Calculated properties

Crystal & Space group & System & Method & Remark & Result \\
\hline
(10-10)-oriented Sn3SSe2 surface & P-3m1, no. 164 & 7.2 Å slab & HSE06 & - & theoretical band gap 1.14 eV \\
Cd2SeTe & R3m, no. 160 & - & HSE06@PBE & doubtful & theoretical maximum gap around the Fermi energy 1.020 eV \\